DFT-r2SCAN run on YRu3B2 (space group P6/mmm), neutral Y vacancy, 36-atom cell, from the pure elements (remark: doubtful: it includes the strain energy of another functional's geometry) finished: defect formation enthalpy ΔH_f = 4.15 eV
DFT-r2SCAN run on ordered CrOBr0.75Cl0.25, 2D form finished: largest local magnetic moment (spin contribution) = 2.452 Bohr magnetons, mixing enthalpy ΔH_mix with respect to CrOBr and CrOCl in the same 2D structure = -0.577 meV per atom
DFT-PBE run on (11-20) ordered In0.5Ga0.5Sb surface (space group No. 156), 9.1 Å thick finished: ionization potential = 4.76 eV
DFT (LDA) run on ordered Hf0.5Zr0.5Se2 (space group No. 10) finished: alloy formation enthalpy from the P-3m1 parent compounds HfSe2 and ZrSe2 = -0.035 meV per atom
DFT-PBE run on NiPtCoFe (space group No. 123), neutral Co vacancy defect, supercell size: 32 atoms finished: mean radial shift ⟨Δr⟩ of the defect's first neighbours (negative if inward) = -0.021 Å, largest host-atom relaxation distance = 0.061 Å
DFT-PBEsol run on NiP3 (space group Im-3), neutral P vacancy, 32-atom cell finished: electronic density of states near the Fermi level (within about 0.4 eV) = 0.380 states/eV per atom
WC run on (11-20) In2NP surface (space group No. 156), 3.9 Å thick finished: CBM depth below vacuum = 3.62 eV
DFT-PBEsol run on (0 0 1) theta-aluminum(III) oxide surface, 10.9 Å thick finished: ionization potential = 6.65 eV